Calculated properties

[r2SCAN] Na2La2Ti3O10 (I4/mmm): energy of formation = -3.29 eV/atom